Computed values

Within r²SCAN, interstitial Y in amorphous Zr41Si11N48 (relaxed from the largest voids, site-averaged) (remark: a learned potential made the glass) is found to have a Bader charge of Y (at rest) of 1.80 e, a Bader volume of Y (at rest) of 14.7 Å³, a magnetic moment of Y (at rest) of 0 μB and a distance from Y to its nearest atom (at rest) of 2.26 Å.
interstitial Y in amorphous Ti38B25N37 (relaxed from the largest voids, site-averaged) was studied in r²SCAN (remark: a learned potential made the glass), where its Bader charge of Y (at rest) equals 1.87 e, its Bader volume of Y (at rest) equals 13.3 Å³, its magnetic moment of Y (at rest) equals 0 μB and its distance from Y to its nearest atom (at rest) equals 2.24 Å.
A Hf-for-Y substitution (HfY) in cubic yttria (q = -1, 6-fold coordinated Y site, host Y–O bond lengths 2.25–2.33 Å) was studied in r²SCAN, where its Bader charge of Y (mean over 3 atoms 3.5 Å from the defect's centre, the higher in value of 2 sorts there) equals 2.20 e, its Bader charge of Y (one atom 3.6 Å from the defect's centre) equals 2.11 e, its Bader charge of Y (mean over 2 atoms 3.8 Å from the defect's centre) equals 2.21 e, its Bader charge of O (one atom 4.0 Å from the defect's centre) equals -1.47 e, its Bader charge of O (one atom 4.3 Å from the defect's centre) equals -1.46 e and its Bader charge of Y (one atom 4.4 Å from the defect's centre) equals 2.19 e.
Within r²SCAN, interstitial Y in amorphous Ni55W45 (relaxed from the largest voids, site-averaged) (remark: a learned potential made the glass) is found to have a Bader charge of Y (at the easiest hop's saddle) of 1.50 e, a Bader volume of Y (at the easiest hop's saddle) of 13.1 Å³, a magnetic moment of Y (at the easiest hop's saddle) of 0 μB and a distance from Y to its nearest atom (at the easiest hop's saddle) of 2.52 Å.
Within r²SCAN, the Y–Y complex (YGe–YGe) in α-quartz germania (charge 0, atom: Y with 6 O at 2.10 to 2.85 Å, part of the defect) is found to have a Bader charge of Y (ground state) of 2.29 e.
An Y-for-Ta substitution (YTa) in tantalum diboride in P6/mmm, hexagonal was studied in r²SCAN, where its Bader charge of Y equals 1.50 e, its magnetic moment of Y equals 0 μB, its relaxation volume equals 6.2 Å³, its shortest Y-B distance equals 2.48 Å and its shortest Y-Ta distance equals 3.11 Å.
an extra Y atom in amorphous Ni50Zr50 (relaxed from the largest voids, mean over sites) was studied in r²SCAN (remark: a learned potential made the glass), where its Bader charge of Y (at rest) equals 1.35 e, its Bader volume of Y (at rest) equals 15.9 Å³, its magnetic moment of Y (at rest) equals 0 μB and its distance from Y to its nearest atom (at rest) equals 2.65 Å.
Y on Ni's site in NiAl in Pm-3m was studied in r²SCAN, where its Bader charge of Y equals 1.16 e, its magnetic moment of Y equals 0 μB, its relaxation volume equals 21.6 Å³, its shortest Y-Al distance equals 2.73 Å and its shortest Y-Ni distance equals 2.84 Å.